Simulation summary

amorphous 1:4:1 indium-gallium-zinc oxide, Ga atom (neighbours O at 1.83, 1.85, 1.86 and 1.86 Å; nearest metal Zn at 2.77 Å; 2.6 Å from the defect) at interstitial H (charge 0; as H on metal; nearest metals Zn at 1.7 Å, Ga at 2.1 Å, Ga at 2.6 Å, Ga at 2.7 Å and Ga at 3.1 Å) by HSE06 on r²SCAN geometries (remark: a learned potential made the glass; this method's Ga and In couplings were 30 to 70% too small in two measured radicals; the isotropic part lacks core polarization; this form is never the stable one in HSE06) -> ⁶⁹Ga isotropic HFC constant -22.0 MHz, principal ⁶⁹Ga hyperfine coupling constant of smallest magnitude -21.2 MHz, ⁶⁹Ga hyperfine coupling A_yy (intermediate-magnitude principal value) -22.0 MHz, largest-magnitude principal component of the gallium-69 hyperfine interaction -22.9 MHz
amorphous gallium-zinc oxide (2:1 Ga:Zn), Ga atom (neighbours O at 1.76, 1.88 and 1.89 Å; nearest metal Ga at 2.88 Å; 1.39 Å from the defect) with the most spin in its sphere at an O vacancy (charge +1; the missing O was bonded to 2 Ga and 1 Zn; nearest metals Ga at 1.4 Å, Ga at 1.8 Å, Zn at 2.6 Å, Ga at 3.5 Å and Zn at 3.6 Å) by HSE06 on r²SCAN geometries (remark: not checked against measurements; a learned potential made the glass; this method's Ga and In couplings were 30 to 70% too small in two measured radicals; the isotropic part lacks core polarization; this form is never the stable one in HSE06) -> ⁶⁹Ga isotropic HFC constant 967 MHz, principal ⁶⁹Ga hyperfine coupling constant of smallest magnitude 906 MHz, ⁶⁹Ga hyperfine coupling A_yy (intermediate-magnitude principal value) 908 MHz, largest-magnitude principal component of the gallium-69 hyperfine interaction 1086 MHz
low-density amorphous InGaZnO4 (4.75 g/cm³), Ga atom (neighbours O at 1.79, 1.85 and 1.93 Å; nearest metal Zn at 2.92 Å; 1.85 Å from the defect) with the most spin in its sphere at an O vacancy (charge +1; the missing O was bonded to 1 In and 2 Ga; nearest metals Ga at 1.9 Å, In at 2.2 Å, Ga at 2.6 Å, Zn at 3.2 Å and Zn at 3.3 Å) by DFT-r2SCAN (remark: not checked against measurements; a learned potential made the glass; this method's Ga and In couplings were 30 to 70% too small in two measured radicals; the isotropic part lacks core polarization; this form is never the stable one in HSE06) -> ⁶⁹Ga isotropic HFC constant 1141 MHz, principal ⁶⁹Ga hyperfine coupling constant of smallest magnitude 1090 MHz, ⁶⁹Ga hyperfine coupling A_yy (intermediate-magnitude principal value) 1095 MHz, largest-magnitude principal component of the gallium-69 hyperfine interaction 1239 MHz
amorphous indium-gallium oxide (2:1 In:Ga), Ga atom (neighbours O at 1.82, 1.86 and 1.88 Å; nearest metal In at 3.25 Å; 2.13 Å from the defect) with the most spin in its sphere at an O vacancy (charge +1; the missing O was bonded to 1 In and 2 Ga; nearest metals Ga at 2.1 Å, Ga at 2.5 Å, In at 2.6 Å, In at 3.3 Å and Ga at 3.3 Å) by LAK on r²SCAN geometries (remark: not checked against measurements; a learned potential made the glass; it may ionize in a larger cell; the isotropic part lacks core polarization; this form is never the stable one in HSE06) -> ⁶⁹Ga isotropic HFC constant 2418 MHz, principal ⁶⁹Ga hyperfine coupling constant of smallest magnitude 2352 MHz, ⁶⁹Ga hyperfine coupling A_yy (intermediate-magnitude principal value) 2353 MHz, largest-magnitude principal component of the gallium-69 hyperfine interaction 2549 MHz
amorphous Ga2O3, Ga atom (neighbours O at 1.87, 1.88, 1.91 and 2.05 Å; nearest metal Ga at 2.75 Å; 1.94 Å from the defect) at an O vacancy holding one H (charge 0; as H on metal; the missing O was bonded to 3 Ga; nearest metals Ga at 1.8 Å, Ga at 1.9 Å, Ga at 2.1 Å, Ga at 3.1 Å and Ga at 3.3 Å) by LAK on r²SCAN geometries (remark: not checked against measurements; a learned potential made the glass; the isotropic part lacks core polarization; this form is never the stable one in HSE06) -> ⁶⁹Ga isotropic HFC constant 843 MHz, principal ⁶⁹Ga hyperfine coupling constant of smallest magnitude 807 MHz, ⁶⁹Ga hyperfine coupling A_yy (intermediate-magnitude principal value) 810 MHz, largest-magnitude principal component of the gallium-69 hyperfine interaction 911 MHz
amorphous gallium-zinc oxide (1:1 Ga:Zn), Ga atom (neighbours O at 1.77, 1.87, 1.89 and 1.93 Å; nearest metal Ga at 2.79 Å; 2.26 Å from the defect) at an O vacancy (charge +1; the missing O was bonded to 2 Ga and 1 Zn; nearest metals Zn at 1.9 Å, Ga at 2.1 Å, Ga at 2.3 Å, Ga at 3.2 Å and Zn at 3.2 Å) by LAK on r²SCAN geometries (remark: not checked against measurements; a learned potential made the glass; it may ionize in a larger cell; the isotropic part lacks core polarization; this form is never the stable one in HSE06) -> ⁶⁹Ga isotropic HFC constant 66.0 MHz, principal ⁶⁹Ga hyperfine coupling constant of smallest magnitude 62.0 MHz, ⁶⁹Ga hyperfine coupling A_yy (intermediate-magnitude principal value) 62.0 MHz, largest-magnitude principal component of the gallium-69 hyperfine interaction 73.0 MHz
amorphous gallium-zinc oxide (5:1 Ga:Zn), Ga atom (neighbours O at 1.82, 1.84, 1.86 and 1.89 Å; nearest metal Ga at 2.84 Å; 2.54 Å from the defect) at interstitial H (charge 0; as H on metal; nearest metals Ga at 2.0 Å, Ga at 2.1 Å, Ga at 2.3 Å, Ga at 2.5 Å and Ga at 3.0 Å) by DFT-r2SCAN (remark: a learned potential made the glass; this method's Ga and In couplings were 30 to 70% too small in two measured radicals; the isotropic part lacks core polarization; this form is never the stable one in HSE06) -> ⁶⁹Ga isotropic HFC constant -35.3 MHz, principal ⁶⁹Ga hyperfine coupling constant of smallest magnitude -34.3 MHz, ⁶⁹Ga hyperfine coupling A_yy (intermediate-magnitude principal value) -34.4 MHz, largest-magnitude principal component of the gallium-69 hyperfine interaction -37.3 MHz
amorphous In-Ga-Zn oxide (In:Ga:Zn = 1:3:2), Ga atom (neighbours O at 1.87, 1.88, 1.90 and 1.90 Å; nearest metal Zn at 2.89 Å; 4.84 Å from the defect) at an O vacancy holding one H (charge 0; as H on metal; the missing O was bonded to 3 Ga; nearest metals Ga at 1.9 Å, Ga at 1.9 Å, Ga at 2.0 Å, Ga at 3.3 Å and Ga at 3.3 Å) by LAK on r²SCAN geometries (remark: not checked against measurements; a learned potential made the glass; it may ionize in a larger cell; the isotropic part lacks core polarization; this form is never the stable one in HSE06) -> ⁶⁹Ga isotropic HFC constant 126 MHz, principal ⁶⁹Ga hyperfine coupling constant of smallest magnitude 122 MHz, ⁶⁹Ga hyperfine coupling A_yy (intermediate-magnitude principal value) 123 MHz, largest-magnitude principal component of the gallium-69 hyperfine interaction 134 MHz
amorphous 2:3:1 indium-gallium-zinc oxide, Ga atom (neighbours O at 1.86, 1.87 and 1.93 Å; nearest metal Ga at 3.04 Å; 1.7 Å from the defect) with the most spin in its sphere at an O vacancy (charge +1; the missing O was bonded to 1 In and 2 Ga; nearest metals Ga at 1.7 Å, In at 2.1 Å, Ga at 2.6 Å, Ga at 2.6 Å and Ga at 3.4 Å) by DFT-r2SCAN (remark: not checked against measurements; a learned potential made the glass; this method's Ga and In couplings were 30 to 70% too small in two measured radicals; the isotropic part lacks core polarization; this form is never the stable one in HSE06) -> ⁶⁹Ga isotropic HFC constant 2557 MHz, principal ⁶⁹Ga hyperfine coupling constant of smallest magnitude 2486 MHz, ⁶⁹Ga hyperfine coupling A_yy (intermediate-magnitude principal value) 2489 MHz, largest-magnitude principal component of the gallium-69 hyperfine interaction 2698 MHz
amorphous In-Ga-Zn oxide (In:Ga:Zn = 1:2:1), Ga atom (neighbours O at 1.81, 1.81 and 1.85 Å; H at 1.71 Å; nearest metal Ga at 3.09 Å; 1.71 Å from the defect) at interstitial H (charge 0; as H on metal; nearest metals Ga at 1.7 Å, Ga at 2.7 Å, In at 2.9 Å, Ga at 3.0 Å and Ga at 3.1 Å) by LAK on r²SCAN geometries (remark: a learned potential made the glass; the isotropic part lacks core polarization; this form is never the stable one in HSE06) -> ⁶⁹Ga isotropic HFC constant -299 MHz, principal ⁶⁹Ga hyperfine coupling constant of smallest magnitude -221 MHz, ⁶⁹Ga hyperfine coupling A_yy (intermediate-magnitude principal value) -335 MHz, largest-magnitude principal component of the gallium-69 hyperfine interaction -341 MHz
amorphous indium-gallium oxide (1:5 In:Ga), Ga atom (neighbours O at 1.80, 1.82, 1.85 and 1.90 Å; nearest metal Ga at 3.00 Å; 3.07 Å from the defect) at interstitial H (charge 0; as unbonded H; nearest metals Ga at 2.2 Å, Ga at 2.9 Å, Ga at 3.0 Å, Ga at 3.1 Å and Ga at 3.1 Å) by LAK on r²SCAN geometries (remark: a learned potential made the glass; the isotropic part lacks core polarization; this form is never the stable one in HSE06) -> ⁶⁹Ga isotropic HFC constant -18.2 MHz, principal ⁶⁹Ga hyperfine coupling constant of smallest magnitude -17.2 MHz, ⁶⁹Ga hyperfine coupling A_yy (intermediate-magnitude principal value) -18.5 MHz, largest-magnitude principal component of the gallium-69 hyperfine interaction -18.8 MHz
amorphous 1:1:4 indium-gallium-zinc oxide, Ga atom (neighbours O at 1.85, 1.86 and 1.88 Å; nearest metal Zn at 2.87 Å; 1.78 Å from the defect) with the most spin in its sphere at an O vacancy (charge +1; the missing O was bonded to 1 In, 1 Ga and 2 Zn; nearest metals Ga at 1.8 Å, Zn at 2.0 Å, In at 2.5 Å, Zn at 2.6 Å and Ga at 3.2 Å) by LAK on r²SCAN geometries (remark: not checked against measurements; a learned potential made the glass; the isotropic part lacks core polarization; this form is never the stable one in HSE06) -> ⁶⁹Ga isotropic HFC constant 1539 MHz, principal ⁶⁹Ga hyperfine coupling constant of smallest magnitude 1470 MHz, ⁶⁹Ga hyperfine coupling A_yy (intermediate-magnitude principal value) 1472 MHz, largest-magnitude principal component of the gallium-69 hyperfine interaction 1673 MHz
amorphous indium-gallium oxide (1:2 In:Ga), Ga atom (neighbours O at 1.80, 1.86, 1.87 and 1.87 Å; nearest metal Ga at 3.13 Å; 4.53 Å from the defect) at an O vacancy (charge +1; the missing O was bonded to 3 Ga; nearest metals Ga at 1.8 Å, Ga at 2.3 Å, Ga at 2.7 Å, Ga at 2.9 Å and Ga at 3.0 Å) by HSE06 on r²SCAN geometries (remark: not checked against measurements; a learned potential made the glass; it may ionize in a larger cell; this method's Ga and In couplings were 30 to 70% too small in two measured radicals; the isotropic part lacks core polarization; this form is never the stable one in HSE06) -> ⁶⁹Ga isotropic HFC constant 108 MHz, principal ⁶⁹Ga hyperfine coupling constant of smallest magnitude 105 MHz, ⁶⁹Ga hyperfine coupling A_yy (intermediate-magnitude principal value) 106 MHz, largest-magnitude principal component of the gallium-69 hyperfine interaction 114 MHz
amorphous 5:1:6 indium-gallium-zinc oxide, Ga atom (neighbours O at 1.84, 1.85, 1.86 and 1.87 Å; nearest metal Zn at 2.96 Å; 4.48 Å from the defect) at an O vacancy holding two H (charge +1; as one H on metal and a hydroxyl; the missing O was bonded to 2 In and 1 Ga; nearest metals Ga at 1.9 Å, In at 2.4 Å, In at 2.5 Å, Zn at 3.2 Å and Zn at 3.7 Å) by DFT-r2SCAN (remark: not checked against measurements; a learned potential made the glass; this method's Ga and In couplings were 30 to 70% too small in two measured radicals; the isotropic part lacks core polarization; this form is never the stable one in HSE06) -> ⁶⁹Ga isotropic HFC constant 79.0 MHz, principal ⁶⁹Ga hyperfine coupling constant of smallest magnitude 75.5 MHz, ⁶⁹Ga hyperfine coupling A_yy (intermediate-magnitude principal value) 75.9 MHz, largest-magnitude principal component of the gallium-69 hyperfine interaction 85.6 MHz
amorphous indium-gallium oxide (1:1 In:Ga), Ga atom (neighbours O at 1.81, 1.82 and 1.83 Å; nearest metal Ga at 2.71 Å; 1.75 Å from the defect) at an O vacancy (charge +1; the missing O was bonded to 1 In and 2 Ga; nearest metals Ga at 1.7 Å, Ga at 1.7 Å, In at 2.6 Å, In at 3.6 Å and In at 3.9 Å) by DFT-r2SCAN (remark: not checked against measurements; a learned potential made the glass; this method's Ga and In couplings were 30 to 70% too small in two measured radicals; the isotropic part lacks core polarization; this form is never the stable one in HSE06) -> ⁶⁹Ga isotropic HFC constant 583 MHz, principal ⁶⁹Ga hyperfine coupling constant of smallest magnitude 529 MHz, ⁶⁹Ga hyperfine coupling A_yy (intermediate-magnitude principal value) 534 MHz, largest-magnitude principal component of the gallium-69 hyperfine interaction 686 MHz